1. (010) Ni2GeSi surface (P2_1/m, #11), 6.9 Å thick film: GGA-PBE E_vac − EF 4.63 eV
2. (100) vanadium disulfide surface (P4_2/mnm, #136), 17.0 Å thick film: GGA-PBE E_vac − EF 5.73 eV
3. (001) NbTiN2 surface (I4_1/amd, #141), 6.4 Å thick film: GGA-PBE E_vac − EF 2.60 eV
4. C11b Cr2Al (I4/mmm), (100) surface, 4.4 Å film: GGA-PBEsol (remark: doubtful) E_vac − EF 4.07 eV
5. (001) tantalum disilicide surface (I4/mmm, #139), 8.2 Å thick film: BLYP E_vac − EF 3.80 eV; vs experimental value: TaSi2 (P6222): work function 4.71 eV (298 K)
6. TaNbC2 (P4/mmm), (110) surface, 4.4 Å film: LDA E_vac − EF 3.48 eV
7. (100) GaPd2Sb surface (Pmn2_1, #31), 5.6 Å thick film: GGA-PBEsol E_vac − EF 4.63 eV
8. (10-10) Mn3CdTe4 surface (P-3m1, #164), 3.7 Å thick film: GGA-PBE (remark: not the ground state) E_vac − EF 4.48 eV
9. (001) thorium digermanide surface (Cmcm, #63), 6.0 Å thick film: r²SCAN E_vac − EF 3.55 eV
10. VTiSe2Te2 (Pm, #6), two-dimensional crystal, 2-layer slab: PBE+D3(BJ) (remark: doubtful) E_vac − EF 4.64 eV
11. (100) MoW2Nb2 surface (C2/m, #12), 6.5 Å thick film: GGA-PBEsol E_vac − EF 3.12 eV
12. (110) Al5Co2 surface (C2/m, #12), 10.4 Å thick film: LDA E_vac − EF 4.59 eV
13. (010) Cd3MgO4 surface (Amm2, #38), 4.3 Å thick film: optB88-vdW E_vac − EF 5.51 eV
14. (100) CoFeCeGe2 surface (I-4m2, #119), 8.0 Å thick film: GGA-PBEsol (remark: doubtful) E_vac − EF 3.87 eV
15. VOCl, neutral O vacancy in a sheet, 24-atom cell: LDA (remark: doubtful) E_vac − EF 5.35 eV
16. (100) NiFeB2 surface (Pmn2_1, #31), 6.1 Å thick film: LDA (remark: doubtful) E_vac − EF 5.30 eV
17. (11-20) NiAs-type platinum monobismuthide surface (P6_3/mmc, #194), 8.7 Å thick film: r²SCAN E_vac − EF 4.32 eV
18. GeSSe (P3m1, #156), two-dimensional crystal, 2-layer slab: LDA E_vac − EF 5.99 eV
19. (100) PtCoGeSi surface (P2_1, #4), 8.9 Å thick film: GGA-PBEsol E_vac − EF 4.69 eV
20. ScAuSSe (P3m1, #156), two-dimensional crystal, 3-layer slab: LDA (remark: doubtful) E_vac − EF 5.42 eV
21. Sc2Ge2S5, N_S center (next to 6 Ge) in a sheet, 5% N-doped: WC E_vac − EF 6.62 eV
22. (100) Sn8PdPt surface (C222, #21), 9.8 Å thick film: GGA-PBE E_vac − EF 4.25 eV
23. (010) OsSbSe surface (P2_1/c, #14), 9.5 Å thick film: SCAN E_vac − EF 4.74 eV
24. (10-10) NiCo surface (R-3m, #166), 5.6 Å thick film: WC E_vac − EF 4.81 eV